crystal & space group & functional & result \\
\hline
CeCu2LaSn2 & No. 187 & GGA-PBEsol & formation enthalpy -0.54 eV atom⁻¹ \\
Br6CaCr & No. 148 & r²SCAN & mean atomic volume 28.8 Å³ per atom \\
AlAs2Ga4Sb3 & No. 44 & HSE & calculated Eg 0.84 eV \\
AuHgLa2Si2 & No. 187 & HSE & calculated Eg 0.00 eV \\